Simulation summary

A neutral Zn vacancy (V_Zn) (site 4 of 4) in Hf3CuZn8 (Cm, #8) (36-atom cell, from the pure elements) was studied in BEEF-vdW (remark: doubtful: it includes the strain energy of another functional's geometry), where its E_f equals 0.61 eV.

A neutral native Se interstitial (Se_i) in HfZr3S6Se2 (P1, #1) (24-atom cell) was studied in HSE06+D3(BJ), where its theoretical widest DOS gap near the Fermi level EF equals 1.239 eV and its theoretical E_LUMO − E_HOMO equals 1.239 eV.

the ScGeSe (100) surface (P4/nmm, #129) (5.5 Å film) was studied in r²SCAN+rVV10, where its work function Φ equals 4.21 eV.

Within DFT (PBEsol), AgCdHgBSe4 (I-4) is found to have a Debye temperature from elastic constants of 200.1 K.